Calculated properties

1. ZrTi2Te4 [C2/m]: PBEsol volume per atom 24 Å^3/atom
2. Cs2IrClBr5 [I4mm], (100) surface, 7.4 Å film: HSE06 VBM depth below vacuum 6.9 eV
3. Ti5Zn4Al [P4/mmm]: HISS (remark: doubtful) maximum atom-resolved spin moment 0.913 μ_B
4. Rb3LaCl6 [C2/m], (010) face, film thickness 12.0 Å: HSE06 computed band gap Eg 5.9 eV
5. 4H hexagonal perovskite BaCrO3, v_Cr (q = 0), simulation box of 40 atoms: PBEsol (remark: not the ground state) average outward relaxation of the first-neighbor shell around the defect 0.176 Å, maximum host-atom displacement 0.463 Å
6. PdTi2Ge2 [P4/mbm], (100) face, film thickness 12.8 Å: PET-OMAD-S (machine-learned potential) surface energy 1.8 J/m^2
7. CdZn2S2Se [P63mc], (10-10) face, film thickness 10.3 Å: HSE06 computed smallest valence-to-conduction band gap at the same k-point 2.652 eV
8. LuCuAl [P-62m], (10-10) face, film thickness 18.1 Å: r2SCAN (remark: doubtful) density of states within about 0.2 eV of the Fermi energy 0.503 states/eV per atom
9. Li2ClBr [I-42d], I_Cl, on 1 of 8 sublattice sites: r2SCAN computed maximum gap around the Fermi energy 5.250 eV, computed electronic gap between occupied and empty levels 5.250 eV
10. VPt3S4Se4, ultrathin sheet: HSE06 (remark: doubtful) VBM depth below vacuum 6.1 eV
11. cotunnite HfO2 [Pnma], Co_Hf, doped with 25% cobalt: r2SCAN length of lattice vector a 5.886 Å, unit-cell parameter b 3.215 Å, c-axis lattice parameter 6.244 Å, mean distance between the dopant and its 9 nearest neighbours 2.280 Å, atomic volume change ΔΩ/Ω0 -1.112 %
12. TaNbO5 [Pmc21]: MACE-MPA-0 (machine-learned potential) energy relative to the composition-weighted average of Ta2O5 and Nb2O5 in their Pbam forms 0.259 meV atom⁻¹
13. Cu5Ge [Cmmm], Ge_Cu (q = 0) (site 1 of 3), germanium-rich, 36 atoms/cell: PBEsol (remark: doubtful) formation energy 0.6 eV
14. MnFeB3 [Cmcm], (001) surface, 7.4 Å film: r2SCAN density of states within about 0.2 eV of the Fermi energy 0.366 states/eV per atom, near-EF spin polarization -41.14 %, maximum atom-resolved spin moment 2.904 μ_B
15. In3Al3P2As4 [C222], Al_In (q = 0) (next to 2 As and 2 P), 24-atom supercell, referenced to the pure elements: PBEsol+D3 (remark: doubtful: it includes the strain energy of another functional's geometry) formation energy -0.4 eV
16. Au5Ag6Cu [Immm], (001) surface, 6.0 Å film: r2SCAN mean distance to the closest neighbouring atom 2.800 Å, distance between the top and bottom atomic planes of the slab 4.057 Å, min. internuclear distance 2.706 Å